{"formula": "Li₄MnIrO₆", "sg": "C2, #5", "xc": "r2SCAN+U", "distance between the nearest manganese and oxygen atoms [Å]": 1.91, "distance between the nearest iridium and oxygen atoms [Å]": 1.97, "distance between the nearest lithium and oxygen atoms [Å]": 2.04}
{"formula": "Sr₃Fe₂HfO₉", "sg": "P-3m1, #164", "xc": "r2SCAN+U", "distance between the nearest iron and oxygen atoms [Å]": 1.91, "distance between the nearest hafnium and oxygen atoms [Å]": 2.04, "distance between the nearest strontium and oxygen atoms [Å]": 2.72}
{"formula": "PbCuP2O7", "sg": "P21/c", "xc": "r²SCAN", "distance between the nearest phosphorus and oxygen atoms [Å]": 1.51, "distance between the nearest copper and oxygen atoms [Å]": 1.94, "distance between the nearest lead and oxygen atoms [Å]": 2.49}
{"formula": "BiPdO₃", "sg": "P2₁/m, #11", "xc": "r²SCAN", "distance between the nearest palladium and oxygen atoms [Å]": 1.99, "distance between the nearest bismuth and oxygen atoms [Å]": 2.12}
{"formula": "Hg₃GaI", "sg": "P1, #1", "xc": "r2SCAN+rVV10", "distance between the nearest mercury and gallium atoms [Å]": 2.70, "distance between the nearest gallium and iodine atoms [Å]": 2.79}
{"formula": "Ba3ZnRu2O9", "sg": "P63/mmc", "xc": "r²SCAN", "distance between the nearest ruthenium and oxygen atoms [Å]": 1.90, "distance between the nearest zinc and oxygen atoms [Å]": 2.09, "distance between the nearest barium and oxygen atoms [Å]": 2.89}
{"formula": "Y₅Sc₅Si₆", "sg": "Amm2, #38", "xc": "r²SCAN", "distance between the nearest scandium and silicon atoms [Å]": 2.79, "distance between the nearest yttrium and silicon atoms [Å]": 2.85}
{"formula": "C26H26N2S4", "sg": "P1", "xc": "r2SCAN+rVV10", "distance between the nearest carbon and hydrogen atoms [Å]": 1.08, "shortest C–C distance [Å]": 1.34, "distance between the nearest carbon and nitrogen atoms [Å]": 1.46, "distance between the nearest carbon and sulfur atoms [Å]": 1.73}
{"formula": "AuSbF6", "sg": "Fm-3m", "xc": "r²SCAN", "distance between the nearest antimony and fluorine atoms [Å]": 1.90, "distance between the nearest gold and fluorine atoms [Å]": 2.46}
{"formula": "LaYMn2Si2C", "sg": "Cm", "xc": "r²SCAN", "distance between the nearest manganese and carbon atoms [Å]": 1.91, "distance between the nearest manganese and silicon atoms [Å]": 2.46, "distance between the nearest yttrium and carbon atoms [Å]": 2.58, "distance between the nearest lanthanum and carbon atoms [Å]": 2.72}
{"formula": "NaTl₂PbBr₅", "sg": "Cmc2₁, #36", "xc": "r2SCAN+rVV10", "distance between the nearest sodium and bromine atoms [Å]": 2.74, "distance between the nearest lead and bromine atoms [Å]": 2.95, "distance between the nearest thallium and bromine atoms [Å]": 3.22}
{"formula": "Ca₃WO₅Cl₂", "sg": "Pnma, #62", "xc": "r²SCAN", "distance between the nearest tungsten and oxygen atoms [Å]": 1.74, "distance between the nearest calcium and oxygen atoms [Å]": 2.29, "distance between the nearest calcium and chlorine atoms [Å]": 2.71}
{"formula": "CsPuO4", "sg": "P21/c", "xc": "r²SCAN", "distance between the nearest plutonium and oxygen atoms [Å]": 1.81, "distance between the nearest cesium and oxygen atoms [Å]": 3.03}
{"formula": "Ni₅GeB₂", "sg": "I4/mcm, #140", "xc": "r²SCAN", "shortest B–B distance [Å]": 1.90, "distance between the nearest nickel and boron atoms [Å]": 2.10, "distance between the nearest nickel and germanium atoms [Å]": 2.38}
{"formula": "NbCrSi", "sg": "P-62m, #189", "xc": "r²SCAN", "distance between the nearest chromium and silicon atoms [Å]": 2.41, "distance between the nearest niobium and silicon atoms [Å]": 2.67}
{"formula": "Y₃Pt₇Cu₂", "sg": "R-3m, #166", "xc": "r²SCAN", "distance between the nearest platinum and copper atoms [Å]": 2.57, "shortest Pt–Pt distance [Å]": 2.67, "distance between the nearest yttrium and platinum atoms [Å]": 3.07, "distance between the nearest yttrium and copper atoms [Å]": 3.11}